Calculated properties

compound, functional, elastic tensor component C44 [GPa], Hill-averaged Poisson ratio, isotropic aggregate VP [km/s], aggregate shear-wave velocity VS [km/s], θD from elastic constants [K]
CsCl-type ScRu, WC, 49.97, 0.334, 5.627, 2.809, 372.3